First-principles data

beta-CsBiS₂(001), 10.8 Å thin film by PBEsol+D3(BJ) -> electron affinity 2.45 eV
Sr₂Ag₂ZrSe₄S (Cm) by hybrid DFT (HSE06) -> cell volume per atom 24.9 Å³ per atom
Nb₂Mo₃S₇Se₃ (Cm) by SOGGA -> N(E) within ~0.4 eV of EF 0.277 states/eV per atom
ZrNiSi (Imm2), Nb substituting for Zr (site 1 of 2), 1 in 8 by r²SCAN+rVV10 -> N(E) within ~0.4 eV of EF 0.534 states/eV per atom
ZrPd₂O₆ (P3̄1m), Pd-site Ir, sublattice concentration 1/6 by DFT (LDA) -> net spin magnetic moment per cell 0.998 μB, maximum atom-resolved spin moment 0.515 μB
VPd₂Cu(110) (P4/mmm), 9.6 Å thin film by hybrid DFT (HSE06) (remark: doubtful: it includes the strain energy of another functional's geometry) -> specific surface energy 1.68 J/m2
InGa₃Se₄, 2D slab by SCAN+rVV10 -> computed largest Eg near the Fermi energy 2.042 eV, computed E_gap (HOMO-LUMO) 2.042 eV
BaMn₂C₂(100) (I4/mmm), 8.9 Å thin film by DFT (LDA) -> N(E) within ~0.2 eV of EF 0.853 states/eV per atom, spin polarization around the Fermi energy -30.56 %, maximum atom-resolved spin moment 1.499 μB